Computed values

According to r²SCAN+rVV10//rev-vdW-DF2, the reaction HCOOH* → HCOO* + H* on Ru(0001) precovered with 5.9 Cl per nm² (1.02 nm² cell) (remark: the same calculation in rev-vdW-DF2 missed its lab check on clean surfaces' barriers; any barrier to entering the layer is left out) has a saddle-point energy with respect to the gaseous reactant of -0.59 eV.
According to collision-limit rate theory on CCSD(T)//ωB97X-D3(BJ), the reaction of Sn(OH)Cl with H2O to form Sn(OH)2 and HCl in the gas phase (remark: the same calculation in ωB97M-V missed its lab check on rates; no saddle was found, and the real rate may be far lower) has a log10 of the upper-bound bimolecular rate constant in cm³/(molecule·s) at 100 °C (high-pressure limit) of -18.4, a log10 of the upper-bound bimolecular rate constant in cm³/(molecule·s) at 200 °C (high-pressure limit) of -16.5, a log10 of the upper-bound bimolecular rate constant in cm³/(molecule·s) at 300 °C (high-pressure limit) of -15.3 and a log10 of the upper-bound bimolecular rate constant in cm³/(molecule·s) at 400 °C (high-pressure limit) of -14.4.
At the HSE06 hybrid DFT level, the C_N–H_i pair in hexagonal BN (experimental lattice constants, -1 charge state, S = 1/2, approximate C_3v symmetry) (remark: this charge is never the stable one) shows a net spin magnetization summed over all B sites of 0.65 electrons, a net spin magnetization summed over all C sites of 0.07 electrons, a net spin magnetization summed over all H sites of 0.19 electrons and a net spin magnetization summed over all N sites of 0.09 electrons.
At the PBEsol ΔSCF on r²SCAN+rVV10 geometries level, a Cl atom (bonded to Ta, and to Al of the surface; one of 3 alike) of intact adsorbed TaCl5 on clean α-Al2O3(0001) surface (surface coverage 0.73 nm⁻²) (remark: not checked against measurements) shows a core-level Cl 2p3/2 binding-energy shift relative to Cl bonded to Ta in gaseous TaCl5, a mean over 5 such atoms of -1.20 eV.
At the LAK on r²SCAN geometries level, a Ga atom (bonded to 4 O; to 5 O without the defect; 2.15 Å from the defect) at an O vacancy (charge +2; the missing O was bonded to 2 In and 2 Ga; nearest metals In at 2.1 Å, Ga at 2.2 Å, In at 2.2 Å, Ga at 2.5 Å and Ga at 3.7 Å) in amorphous oxide of In and Ga in the atomic ratio 2:1 (remark: such values missed their lab check; a learned potential made the glass) shows a ⁷¹Ga C_Q of 19.4 MHz.
According to r2SCAN meta-GGA, the Se_As–V_As pair in GaAs (net magnetization 1 μB (q = +1), 0 μB (q = 0)) (remark: one charge is never the lowest (negative U); such values missed their lab check) has a structural relaxation energy of the q = 0 state from the atomic positions of the q = +1 state of 0.32 eV.
According to harmonic transition-state theory on r²SCAN+rVV10//rev-vdW-DF2, the reaction IrCp(CO)2* + O* → Ir(cyclo[CCHCHCHCH])(CO)2* + OH* on Ir(211) precovered with 7.7 O per nm² (1.82 nm² cell) (remark: the same calculation in rev-vdW-DF2 missed its lab check on clean surfaces' barriers; an adsorbed state may be short-lived; may be too fast, as any rise to the separated fragments isn't counted) has a log10 of the site-normalized forward rate constant in s⁻¹ at unit coverages, 200 °C of 1.2, a log10 of the site-normalized forward rate constant in s⁻¹ at unit coverages, 300 °C of 3.3 and a log10 of the site-normalized forward rate constant in s⁻¹ at unit coverages, 400 °C of 4.8.
According to r²SCAN+rVV10, a C atom (in a molecule with no bond to the surface; bonded to H, 2 C and Ru; one of 5 alike) of intact adsorbed RuCpEt(CO)2 on α-cristobalite SiO2 (101) with silanol number αOH = 4.9 nm⁻² (single silanols) (surface coverage 0.61 nm⁻²) has a d(C–H) of 1.08 angstrom, a C-C bond length (min) of 1.42 angstrom, a d_max(C–C) of 1.43 angstrom, a d(C–Ru) of 2.27 angstrom and a z coordinate relative to the highest non-hydrogen atom of the slab without adsorbate of 3.0 angstrom.
According to DD-PBE0 on HSE06 geometries, the Ga_Sn–V_O pair in rutile SnO2 (charge +2, spin 1/2, about Cs symmetry, nucleus: Sn with 6 O at 2.05 to 2.11 Å, 4.7 Å from the atom with the most spin, mean of 2 alike) (remark: the isotropic part lacks core polarization) has an isotropic ¹¹⁹Sn hyperfine coupling constant A_iso of 19.3 MHz and an anisotropic ¹¹⁹Sn hyperfine coupling constant b (A∥ = a + 2b) of -1.45 MHz.
At the RPBE ΔSCF on r²SCAN+rVV10 geometries level, a surface W atom (bonded to 10 W, and to O of the adsorbate; 0.1 Å above the adsorbate-free surface's top heavy atom; one of 2 alike) beside intact adsorbed W(CO)6 on clean W(110) (surface coverage 0.88 nm⁻²) (remark: its lab check passed, but had no case like this; partly dissociated, with a bond stretched by over 18%; at best metastable, as a reacted form is lower) shows a W 4f7/2 core-level binding energy (CLBE, Fermi-level reference, aligned to one measured peak) of 31.37 eV and a tungsten 4f7/2 core-electron binding energy shift (ΔCEBE) from the same level in the substrate of -0.02 eV.
According to ωB97X-D3(BJ), the gas-phase reaction of MoOCl3 with HN(CH3)2 giving MoO(N(CH3)2)Cl2 and HCl has a ΔSr(T = 298 K, P = 1 bar) of -32.3 J/(mol K) and a change in zero-point energy on reaction of -11.4 kJ mol⁻¹.
According to harmonic transition-state theory on r²SCAN+rVV10//rev-vdW-DF2, the dissociation of adsorbed BH3 to adsorbed BH2 and H on Rh(111) with 1.9 preadsorbed acetylacetonate ligands per nm² (1.57 nm² cell, acac: acetylacetonate) (remark: the same calculation in rev-vdW-DF2 missed its lab check on clean surfaces' barriers; the slab's lower magnetic state isn't used) has a log10 of the forward rate coefficient in s⁻¹ at 200 °C of 13.0, a log10 of the forward rate coefficient in s⁻¹ at 300 °C of 13.1, a log10 of the forward rate coefficient in s⁻¹ at 400 °C of 13.1 and a log10 of the backward rate constant in site⁻¹ s⁻¹ at 300 °C and unit coverages of 11.3.
At the rev-vdW-DF2 level, the band of the C-C stretch of CH3 bonded to C (mixed with the rock of CH3 bonded to C; the highest in wavenumber of 3 such; 3 modes per cell) at the reacting site after the step Hf(NEtMe)4 → Hf(NEtMe)3* + NEtMe* on adsorbate-free Si(100) with tilted dimers in a p(2×2) arrangement (A_cell = 1.2 nm²) (remark: the product may have lower forms) shows an avg. bond length (stretching bonds) of 1.526 angstrom.
At the r²SCAN on HSE06 geometries level, Al on Hf's site next to a vacancy of O in HfO2 [Pca21] (charge +2, spin 1/2, on the O site with 4 Hf at a mean 2.18 Å, about C1 symmetry, nucleus: Hf with 6 O at 2.00 to 2.20 Å, 3.24 Å from the atom with the most spin) (remark: the electron may be partly the host's own) shows an atomic spin population (Voronoi partitioning) of -0.004 electrons.
According to PBEsol on HSE06 geometries, the point defect Co_Hf in HfSiO4 [I41/amd] (charge -3, spin 1, about C2v symmetry, nucleus: Hf with 8 O at 2.00 to 2.36 Å, 3.4 Å from the atom with the most spin, mean of 2 alike) (remark: hardly checked against measurements for such a metal; the isotropic part lacks core polarization) has a ¹⁷⁷Hf isotropic hyperfine parameter a_iso of -1.02 MHz and an axial part (A∥ − A_iso)/2 of the ¹⁷⁷Hf hyperfine tensor of 0.31 MHz.
At the r²SCAN+rVV10 level, 1L-ZrSe2 on polar 1L-Al2Se3 (α-In2Se3 type) (1×1 on 1×1 supercell, polar layer strained to match, polarization pointing away from ZrSe2, which sits on the sixfold-coordinated side) (remark: not checked against measurements) shows a VB edge position at Γ relative to E_vac on the upper side of -6.012 eV, a contribution of layer 1 from the bottom to the valence band maximum of 0.00 %, a contribution of layer 2 from the bottom to the valence band maximum of 100 %, a M-point conduction-band minimum (CBM) measured from the upper-surface vacuum level of -5.192 eV, a layer-resolved CBM weight (layer 1, numbered bottom to top) of 4 % and a layer-resolved CBM weight (layer 2, numbered bottom to top) of 96 %.